First-principles data

crystal & system & theory & remark & result \\
\hline
N on O's site in a stack of orthorhombic Hf0.5Zr0.5O2 between W(001) electrodes with 6.0 more O per nm² & orthorhombic Hf₀.₅Zr₀.₅O₂ side of interface 2, 9.1 Å from the outer electrode plane, site with 2 Hf and 1 Zr nearest neighbors, sheet density 7.5×10¹³ cm⁻² & DFT (r2SCAN) & one site in one model; not checked against measurements & E_form (E_F = electrode Fermi level, μ referenced to molecular N₂ and O₂) 3.79 eV \\
O vacancy in a stack of monoclinic HfO₂(010) sandwiched between Mo(110) electrodes, with an excess of 5.6 O per nm² & interface 2, 1.7 Å from the electrode's outermost plane, site bonded to 2 Hf and 2 Mo, 9.4×10¹³ /cm² & DFT (r2SCAN) & one site in one model; not checked against measurements & E_f(E_F,electrode) relative to molecular O₂ 4.49 eV; O scavenging energy, site to electrode interstitial (negative if favorable) 3.64 eV; interface segregation energy of O from this site, nearer interface (negative if favourable) 0.51 eV \\
extra H atom at an interstitial site in an m-HfO₂(010) stack between TiN(001) electrodes, O-enriched by 7.5 per nm² & inside the monoclinic HfO₂ film, 10.9 Å off the outer plane of electrode atoms at interface no. 1, 9.4×10¹³ defects per square centimeter & DFT (r2SCAN) & one site in one model; only one void was searched; not checked against measurements & E_f(E_F,electrode) relative to molecular H₂ 0.89 eV \\
C_O in orthorhombic Hf₀.₅Zr₀.₅O₂ between TiN(111) electrodes with 5.6 extra O per nm² & interface 2, 1.4 Å from the electrode's outermost plane, site bonded to 3 Ti and 1 Zr, 6.3×10¹³ /cm² & DFT (r2SCAN) & one site in one model; not checked against measurements & formation energy at the electrode Fermi level, referenced to graphite and molecular O₂ 4.37 eV \\
N_O in W(110)/m-HfO₂(010)/W(110) (O excess of 5.6 nm⁻²) & interface 1, 1.7 Å from the electrode's outermost plane, site bonded to 2 Hf and 2 W, 9.4×10¹³ /cm² & hybrid DFT (HSE06) & one site in one model; not checked against measurements & E_form (E_F = electrode Fermi level, μ referenced to molecular N₂ and O₂) 2.49 eV \\
vacancy on an N site in a TaN(001)/a-HfO₂/TaN(001) stack enriched by 4.8 O atoms per square nanometre & depth in electrode 4.4 Å (from interface 1), coordination 6 Ta, sheet density 8.0×10¹³ cm⁻² & hybrid DFT (HSE06) & one site in one model; not checked against measurements & E_f(E_F,electrode) relative to molecular N₂ 0.57 eV \\
N replacing O in the TiN(001)/m-ZrO₂(010)/TiN(001) MIM stack & 3.4 Å from the electrode's outer plane at interface 1, in the monoclinic ZrO2, at a site bonded to 1 Ti + 2 Zr, 9.2×10¹³ per cm² & hybrid DFT (HSE06) & one site in one model; the defect moves or rebonds away from this site; includes a wider rearrangement of the stack; not checked against measurements & E_form (E_F = electrode Fermi level, μ referenced to molecular N₂ and O₂) 2.94 eV \\
interstitial O in a stack of amorphous Al2O3 between TiN(001) electrodes with 5.2 more O per nm² & 9.0 Å from the electrode's outer plane at interface 2, in the amorphous Al2O3, 8.6×10¹³ per cm² & hybrid DFT (HSE06) & one site in one model; includes a wider rearrangement of the stack; a lone defect's would differ; only one void was searched; not checked against measurements & E_f(E_F,electrode) relative to molecular O₂ 0.05 eV \\
Al substituting for Hf in a Ti₃AlC(001)/monoclinic HfO₂(001)/Ti₃AlC(001) stack & 8.5 angstrom from the electrode's outer atomic plane at interface no. 2, inside monoclinic HfO₂, bonding partners 7 O, 7.5×10¹³ per square centimetre & hybrid DFT (HSE06) & one site in one model; run without spin; a hybrid's energy for a metal is a doubtful reference; not checked against measurements & E_f at the electrode Fermi level, relative to fcc Al and hcp Hf 1.67 eV \\
vacant O site in a stack of non-crystalline Al₂O₃ between Mo(110) contacts & in amorphous Al₂O₃, 3.3 Å from the outermost electrode layer at interface 2, site with 3 Al nearest neighbours, areal density 8.9×10¹³ cm⁻² & hybrid DFT (HSE06) & one site in one model; includes a wider rearrangement of the stack; not checked against measurements & E_f(E_F,electrode) relative to molecular O₂ 5.47 eV; O scavenging energy, site to electrode interstitial (negative if favorable) 5.07 eV; interface segregation energy of O from this site, nearer interface (negative if favourable) 1.75 eV \\
substitutional La at the Si site in an amorphous SiO₂ stack between TiN(001) electrodes with 1.7 extra O/nm² & in amorphous SiO₂, 9.8 Å from the outermost electrode layer at interface 2, site with 4 O nearest neighbours, areal density 8.6×10¹³ cm⁻² & DFT (r2SCAN) & one site in one model; includes another atom's leaving its site; includes a wider rearrangement of the stack; not checked against measurements & formation energy at the electrode's Fermi level (against double hcp La and Si) -1.06 eV \\
Pt vacancy in a stack of amorphous HfO2 between Pt(111) electrodes & electrode termination layer at interface 1, bonded to 1 O and 9 Pt atoms, sheet density 9.9×10¹³/cm² & DFT (r2SCAN) & one site in one model; not checked against measurements & formation energy at the electrode's Fermi level (against fcc Pt) 0.73 eV \\
O interstitial in a TaN(001)/amorphous Al₂O₃/TaN(001) stack with 4.8 additional O per nm² & at interface 1, 1.7 Å away from the last atomic plane of the electrode, 8.0×10¹³ cm⁻² & DFT (PBEsol) & one site in one model; not checked against measurements & E_f(E_F,electrode) relative to molecular O₂ -2.69 eV \\